First-principles data

## ScPS (P4/nmm)
HSE06 results
remark: doubtful
lowest zone-center optical phonon frequency (negative if imaginary): -400.7 cm⁻¹

## Zn4Al (C2/m)
HSE06 results
lowest zone-center optical phonon frequency (negative if imaginary): 92.18 cm⁻¹

## Ca$_{4}$SeS$_{2}$Te (Pmmm)
PBEsol results
lowest zone-center optical phonon frequency (negative if imaginary): 73.90 cm⁻¹
average ε$_{∞}$: 5.829
orientationally averaged refractive index in the long-wavelength limit: 2.414

## Zr$_{10}$AgAu (C2/m)
PBEsol results
lowest zone-center optical phonon frequency (negative if imaginary): -29.33 cm⁻¹

## Tl$_{3}$VSe$_{4}$ (I-43m)
r2SCAN results
lowest zone-center optical phonon frequency (negative if imaginary): 31.13 cm⁻¹

## Hf$_{2}$V$_{3}$Ag (R-3m)
MACE-MPA-0 (machine-learned potential) results
lowest zone-center optical phonon frequency (negative if imaginary): 66.72 cm⁻¹

## Zr$_{2}$AgAs$_{4}$ (P-4m2)
r2SCAN results
lowest zone-center optical phonon frequency (negative if imaginary): 60.57 cm⁻¹

## antiperovskite Ca3SnO (Pm-3m)
HSE06 results
lowest zone-center optical phonon frequency (negative if imaginary): 114.0 cm⁻¹

## Ta4WCr (P4/mmm)
SevenNet-l3i5 (machine-learned potential) results
lowest zone-center optical phonon frequency (negative if imaginary): 53.32 cm⁻¹

## Ge7STe6 (R-3m)
r2SCAN results
lowest zone-center optical phonon frequency (negative if imaginary): -136.7 cm⁻¹

## K$_{2}$CuCl (Cmcm), using the K$_{2}$CuBr cell parameters
PET-MAD-S 1.6 (machine-learned potential) results
lowest zone-center optical phonon frequency (negative if imaginary): 42.95 cm⁻¹

## CsAgLi$_{2}$Sn$_{2}$S$_{4}$ (Cm)
r2SCAN results
lowest zone-center optical phonon frequency (negative if imaginary): 32.18 cm⁻¹
average ε$_{∞}$: 4.919
orientationally averaged refractive index in the long-wavelength limit: 2.218